Within r2SCAN+rVV10, the reaction Si3H8(g) + H* → SiH3* + Si2H6(g) (exchange with a surface group; the molecule's Si atom gives one of its own H atoms to the leaving group, and takes the surface's) at a surface Ge atom next to Si on (2×1) phase of H-covered Si(001) (2.36 nm² surface cell) is found to have a TS distance between the Si and Ge atoms that become bonded of 3.42 Å, a distance between Si and H at the transition state, the shorter of two bonds the reaction forms of 1.59 Å, a TS bond distance Si-H, longer of the two bonds formed in the reaction of 2.05 Å, a TS bond length of the Si–Si bond that is cleaved of 2.94 Å, a R(Si-H) in the transition-state geometry, bond broken of 1.71 Å and a R(Ge-H) in the transition-state geometry, bond broken of 1.59 Å.